extra oxygen atom in an interstitial position near the boundary between Al₂O₃ (amorphous) and In₂O₃(001) (bixbyite), a-Al₂O₃, 2.7 Å from interface 2, neighbours 1 Al + 1 In + 1 O at q = +2, 2 Al + 2 In at q = -2 by HSE (remark: one site in one model; a metastable level; not converged with the cell's size; its depth differs with its charge; this method missed its lab check) => +2/+1 transition level above the VBM of bixbyite In₂O₃ 1.58 eV, transition level below conduction band of bixbyite In2O3 (+2/+1) 1.02 eV, (+2/+1) charge transition level above the VBM of amorphous Al₂O₃ 1.23 eV, trap depth below the conduction band of amorphous Al₂O₃, +2/+1 transition 4.21 eV